revPBE+D3 gives CsCl-type CoTi a magnetization M of 0.42 Bohr magnetons per atom.